Computed values

formula & symmetry & functional & frequency of the strongest IR mode [1/cm] & I$_{IR}$ of the strongest band [km/mol] & total IR intensity [km/mol] & highest polar LO phonon frequency [1/cm] \\
\hline
NaNpO$_{5}$C & Pmn2$_{1}$, No. 31 & r2SCAN and HSE06 & 1507 & 2070 & 5197 & 1616 \\